Simulation summary

We ran r2SCAN+rVV10 on Mg2ZnSb6 (magnesium zinc antimonide) (I4122) and found that its density is 5.27 g/cm³, its energy above competing phases is 59 meV/atom and its cohesive energy is 2.60 eV/atom.